DFT results

Task: estimate the DFT-r2SCAN result for Au substituting for Ag in Ag2ZnIn (I4/mmm) (1 in 16).
Answer: a 4.216 angstrom, length of lattice vector c 7.999 angstrom, average nearest-neighbor distance at the 12-coordinate dopant site 2.930 angstrom and volumetric strain based on volume per atom -0.032 %

Q: What does HSE06+D3 give for Mo₂SeS₃ (Pm)?
A: The average interlayer distance d is 6.315 angstrom.

Q: What does DFT-r2SCAN give for LaScAl₄ (F4̄3m)?
A: The a is 7.876 angstrom.

Task: estimate the DFT-PBEsol result for Mg substituting for Ge in Zr3GeO8 (I-42m) (1 in 4) (remark: doubtful: the moment doesn't fit the electron count, so bands are partly filled on this k-mesh).
Answer: net spin magnetization integrated over the cell 1.871 μ_B and largest on-site spin moment 0.091 μ_B

Task: estimate the GW (G0W0 from r²SCAN) result for a F-for-O substitution (site 3 of 6) in Sc₂ZnVO₆ (P1) (1 in 18).
Answer: calculated E_gap (HOMO-LUMO) 1.676 eV

Task: estimate the HSEsol result for the (100) surface plane of ZrAg₂ (I4/mmm) (8.8 Å film) (remark: doubtful: it includes the strain energy of another functional's geometry).
Answer: γ_surf 1.80 J/m²

Task: estimate the DFT (LDA) result for a neutral As vacancy in CsH₆AsC₂Se₂ (C2/c) (48-atom cell, from the pure elements) (remark: doubtful: it includes the strain energy of another functional's geometry).
Answer: ΔE_f 1.78 eV

Task: estimate the DFT-HSE06 result for the (001) surface plane of LaZnAl (Pnma) (11.2 Å film).
Answer: density of states within about 0.2 eV of the Fermi energy 0.460 states/eV per atom

Q: What does HSE12s give for the (001) surface plane of TiNb₂Ru₆Al₃ (Immm) (12.9 Å film)?
A: The calculated band gap is 0.00 eV.

Task: estimate the PET-OMat-S (machine-learned potential) result for Pt₄Ni₃PdAu₄Ga₄ (I4mm).
Answer: atomic volume 14.9 Å3/atom

Q: What does DFT (LDA) give for Co₇Cu (R3̄m) (remark: doubtful: it includes the strain energy of another functional's geometry)?
A: The formation energy from the elements is 0.09 eV per atom.

Task: estimate the SevenNet-l3i5 (machine-learned potential) result for Pd₅Sn (R32).
Answer: elastic stiffness c44 30.05 GPa, Poisson's ratio (Voigt–Reuss–Hill average) 0.398, longitudinal wave velocity of the polycrystalline aggregate 4.311 km s⁻¹, transverse sound velocity v_t of the polycrystalline aggregate 1.778 km s⁻¹ and θ_D^el 236.5 K

Q: What does DFT-r2SCAN give for K₂MnGeF₆ (R3̄)?
A: The lowest zone-center optical phonon frequency (negative if imaginary) is -25.13 cm⁻¹.

Task: estimate the DFT (LDA) result for a neutral Ti vacancy in Ti₄P₃ (I4̄3d) (28-atom cell, P-rich) (remark: doubtful: it includes the strain energy of another functional's geometry).
Answer: ΔE_f 0.35 eV

Task: estimate the DFT-HSE06 result for a Sb-for-Te substitution (site 3 of 6) in Mg₂BeCd₃Te₆ (P3m1) (4.17% Sb) (remark: doubtful: the run may have ended in a false, metastable or unconverged electronic or spin state).
Answer: calculated largest gap near E_F 1.722 eV, net spin magnetization integrated over the cell 0.000 μ_B and largest on-site spin moment 0.000 μ_B

Task: estimate the DFT-PBEsol result for an ultrathin sheet of Bi₂SSeI₂ (remark: doubtful).
Answer: VBM depth below vacuum 6.04 eV

Task: estimate the MACE-MPA-0 (machine-learned potential) result for Sc₂VFeO₆ (P2₁/c).
Answer: transverse sound velocity v_t of the polycrystalline aggregate 3.673 km s⁻¹ and θ_D^el 554.7 K

Q: What does BEEF-vdW give for a neutral La-on-Ca antisite in CaLaFe2O6 (R32) (40-atom cell, from the pure elements) (remark: doubtful: it includes the strain energy of another functional's geometry)?
A: The ΔE_f is -1.86 eV.

Task: estimate the DFT-r2SCAN result for the (100) surface plane of CaCoPdGe₂ (I4̄m2) (6.1 Å film) (remark: doubtful).
Answer: vacuum work function 3.88 eV

Task: estimate the rev-vdW-DF2 result for neutral interstitial H in TaRhCu₄ (F4̄3m) (24-atom cell).
Answer: density of states within about 0.4 eV of the Fermi energy 0.381 states/eV per atom

Task: estimate the DFT-HSE06 result for MgCdSSe (Pm).
Answer: shortest nearest-neighbor distance 2.452 angstrom

Q: What does DFT-r2SCAN give for a neutral As vacancy (site 4 of 4) in Ga3PAs2 (Pm) (24-atom cell)?
A: The average outward displacement of the defect's nearest neighbors is -0.109 angstrom and the max. displacement of host atoms is 0.453 angstrom.

Q: What does MACE-MPA-0 (machine-learned potential) give for a Si-for-Sb substitution in Ca₃InNSb₂ (Immm) (1 in 10)?
A: The substitution energy E_sub is 1.85 eV.

Task: estimate the DFT-r2SCAN result for a Co-for-Ni substitution (site 1 of 4) in MgSc₃Ni₈ (Cm) (1 in 24).
Answer: density of states within about 0.4 eV of the Fermi energy 0.791 states/eV per atom, spin polarization around the Fermi energy -9.16 % and largest on-site spin moment 1.650 μ_B

Q: What does TASK give for a F-for-O substitution (5-fold site) in güggenite (MgCu₂O₃) (16.7% F)?
A: The density of states within about 0.4 eV of the Fermi energy is 0.443 states/eV per atom.

Q: What does DFT-PBEsol give for a neutral S-on-Sb antisite (site 2 of 2) in a sheet of Sb2S3 (30-atom cell)?
A: The vertical distance between the top and bottom atoms is 3.015 angstrom, the average outward displacement of the defect's nearest neighbors is -0.042 angstrom and the max. displacement of host atoms is 0.326 angstrom.

Task: estimate the DFT-r2SCAN result for a Sb-for-S substitution (site 2 of 2) in CsScS₂ (R3m) (1 in 14).
Answer: a 3.896 angstrom, length of lattice vector c 24.43 angstrom, average nearest-neighbor distance at the 3-coordinate dopant site 2.949 angstrom and volumetric strain based on volume per atom 2.903 %

Task: estimate the HSE12 result for neutral interstitial B in ScPt₆Al (P4/mmm) (32-atom cell).
Answer: density of states within about 0.4 eV of the Fermi energy 0.351 states/eV per atom

Q: What does PET-OMat-S (machine-learned potential) give for La₄Cu₈As₅P (C2)?
A: The atomic volume is 19.3 Å3/atom.

Q: What does DFT-r2SCAN give for a Zr-for-Cu substitution in Sr₂CuO₃ (Immm) (1 in 5)?
A: The a is 3.511 angstrom, the lattice constant b is 3.975 angstrom, the length of lattice vector c is 12.85 angstrom, the average nearest-neighbor distance at the 4-coordinate dopant site is 2.033 angstrom and the volumetric strain based on volume per atom is 3.309 %.

Task: estimate the DFT (LDA) result for In2ZrF6 (C2/m) (remark: doubtful: it includes the strain energy of another functional's geometry).
Answer: formation energy from the elements -2.94 eV per atom

Q: What does DFT-r2SCAN give for Bi₄YIn₃O₁₂ (P1)?
A: The strong-absorption edge at α = 10 × 10⁴ cm⁻¹ is 3.654 eV, the reflectivity at 589 nm is 17.47 %, the n at 589 nm is 2.437, the extinction coefficient κ (λ = 589 nm) is 0.000, the n at 193 nm is 2.102 and the extinction coefficient κ (λ = 193 nm) is 1.471.